Simulation summary

r2SCAN molecular dynamics gives the recoil ejection of AlF from the surface of initially bare Al(111), then modified (added F: 4.8 per nm²) (kick along the outward normal to the group AlF as a whole with ligands that it shared with its neighbours, which has 8 Al-Al and 1 F-Al bonds to the surface and whose Al lies 4.36 Å below the highest atom, 0.83 nm² cell at 0 K, one trajectory after a recoil of 5.486 eV) a force on AlF at 12.57 fs (positive back toward the surface) of 2.61 eV/Å, a force on AlF at 25 fs (positive back toward the surface) of 3.29 eV/Å, a force on AlF at 38.59 fs (positive back toward the surface) of 2.20 eV/Å, a force on AlF at 59.81 fs (positive back toward the surface) of 1.06 eV/Å, a force on AlF at 88.81 fs (positive back toward the surface) of 0.45 eV/Å and a force on AlF at 118.23 fs (positive back toward the surface) of 0.16 eV/Å.